First-principles data

PBEsol on r2SCAN+rVV10 geometries gives the perovskite modification of GdScO3 ((001) film, -1% epitaxial strain, P21/m structure, pseudocubic cell with a ≤ b) (remark: not checked against measurements) a site-averaged aa component of the Gd Born effective charge tensor of 4.04 e, a mean Born effective charge Z*bb of Gd of 3.52 e, a ⟨Z*cc⟩ of Gd of 4.05 e, a site-averaged aa component of the Sc Born effective charge tensor of 4.13 e, a mean Born effective charge Z*bb of Sc of 3.95 e and a ⟨Z*cc⟩ of Sc of 4.04 e.